Ta4InC2P (space group P-6m2), neutral P-on-C antisite, 32-atom cell by DFT-PBEsol -> average DOS within approximately ±0.4 eV of the Fermi level 0.375 states/eV per atom
Y$_{2}$Ni$_{3}$IrGe$_{4}$ (space group P-4m2, tetragonal) by DFT-r2SCAN -> average DOS within approximately ±0.4 eV of the Fermi level 0.448 states/eV per atom
zirconium monoxide (ZrO) (space group C2/m, monoclinic) by OFR2 (remark: doubtful: the average over energy may be far from the value at the Fermi level itself, and can even change the other way) -> average DOS within approximately ±0.4 eV of the Fermi level 0.329 states/eV per atom
Zr8C3N4 (space group C2/m), neutral C-on-N antisite (site 2 of 3), 30-atom cell by DFT-r2SCAN -> average DOS within approximately ±0.4 eV of the Fermi level 0.241 states/eV per atom
niobium tungsten ruthenium oxide NbWRu2O8 (space group Pmmm), neutral Ru-site vacancy (V_Ru) (site 2 of 2), 36-atom cell by DFT (LDA) -> average DOS within approximately ±0.4 eV of the Fermi level 0.629 states/eV per atom
La$_{4}$PtPd$_{3}$ (space group Pmm2, orthorhombic) by LDA (VWN) -> average DOS within approximately ±0.4 eV of the Fermi level 0.769 states/eV per atom
Sc$_{3}$PTe (space group P2$_{1}$/m, monoclinic), Se substituting for Te (Se$_\text{Te}$), on 1 of 6 sublattice sites by DFT-r2SCAN -> average DOS within approximately ±0.4 eV of the Fermi level 0.738 states/eV per atom
Pd$_{2}$Bi (space group Cmc2$_{1}$, orthorhombic) by DFT-HSE06 -> average DOS within approximately ±0.4 eV of the Fermi level 0.273 states/eV per atom
Hf5ZrP2As2 (space group Amm2) by HISS -> average DOS within approximately ±0.4 eV of the Fermi level 0.321 states/eV per atom, mixing enthalpy with respect to Cmcm Hf$_{3}$PAs and Cmcm Zr$_{3}$PAs 5.524 meV/atom
inverse Heusler Fe$_{2}$CoSi, neutral Co vacancy (V$_\text{Co}$), 32-site supercell by DFT-r2SCAN -> average DOS within approximately ±0.4 eV of the Fermi level 0.577 states/eV per atom, spin polarization around the Fermi energy -15.25 %, total spin magnetic moment of the cell 40.61 Bohr magnetons, maximum spin magnetic moment on a single atom 2.825 Bohr magnetons
Ti$_{3}$C$_{2}$Si (space group P6$_{3}$/mmc, hexagonal), Mo substituting for Si (Mo$_\text{Si}$), on 1 of 8 sublattice sites by DFT-PBEsol -> average DOS within approximately ±0.4 eV of the Fermi level 0.349 states/eV per atom
Y$_{3}$ZrIr$_{8}$ (space group Cm, monoclinic), Sc substituting for Y (Sc$_\text{Y}$) (next to 12 Ir, 1 Y and 3 Zr), on 1 of 9 sublattice sites by DFT-PBEsol -> average DOS within approximately ±0.4 eV of the Fermi level 0.745 states/eV per atom
Mg$_{8}$AuAl$_{2}$ (space group Immm, orthorhombic), neutral Au vacancy (V$_\text{Au}$), 44-site supercell by DFT-HSE06 -> average DOS within approximately ±0.4 eV of the Fermi level 0.311 states/eV per atom
VZn$_{3}$Pt$_{5}$ (space group Imm2, orthorhombic) by AM05 -> average DOS within approximately ±0.4 eV of the Fermi level 0.672 states/eV per atom
211 MAX phase vanadium aluminum carbide by mBEEF -> average DOS within approximately ±0.4 eV of the Fermi level 0.541 states/eV per atom
Ta$_{3}$W$_{3}$B$_{4}$ (space group C2, monoclinic), neutral B vacancy (V$_\text{B}$) (site 3 of 3), 30-site supercell by DFT-PBEsol -> average DOS within approximately ±0.4 eV of the Fermi level 0.314 states/eV per atom
AgRh$_{5}$Se$_{8}$ (space group F-43m, cubic) by WC -> average DOS within approximately ±0.4 eV of the Fermi level 0.556 states/eV per atom
ordered Zr$_{0.5}$Ti$_{0.5}$As (space group R3m, rhombohedral) by GAM -> average DOS within approximately ±0.4 eV of the Fermi level 0.390 states/eV per atom
PdTl$_{6}$ (space group P4/mmm, tetragonal) by DFT-HSE06 -> average DOS within approximately ±0.4 eV of the Fermi level 0.418 states/eV per atom
Sr4CaB3N6 (space group Im-3m), P substituting for N, 1 in 12 by MS-B86bl -> average DOS within approximately ±0.4 eV of the Fermi level 0.270 states/eV per atom
hcp nickel, Pt on a lattice site (Pt$_\text{Ni}$), on 1 of 36 sublattice sites by rMS-RPBEl -> average DOS within approximately ±0.4 eV of the Fermi level 1.307 states/eV per atom, spin polarization around the Fermi energy -71.77 %, total spin magnetic moment of the cell 23.82 Bohr magnetons, maximum spin magnetic moment on a single atom 0.751 Bohr magnetons
CsCl-type cobalt monosilicide, W substituting for Co (W$_\text{Co}$), 12.5% W doping by TM -> average DOS within approximately ±0.4 eV of the Fermi level 0.494 states/eV per atom, spin polarization around the Fermi energy -25.61 %, total spin magnetic moment of the cell 4.498 Bohr magnetons, maximum spin magnetic moment on a single atom 0.807 Bohr magnetons
CaPd$_{4}$Bi$_{2}$ (space group P4$_{2}$/mnm, tetragonal), Sr substituting for Ca (Sr$_\text{Ca}$), on 1 of 4 sublattice sites by DFT-HSE06 -> average DOS within approximately ±0.4 eV of the Fermi level 0.394 states/eV per atom
anti-CdI2-type tantalum hemicarbide, Na substituting for Ta (Na$_\text{Ta}$), on 1 of 18 sublattice sites by DFT-PBEsol -> average DOS within approximately ±0.4 eV of the Fermi level 0.391 states/eV per atom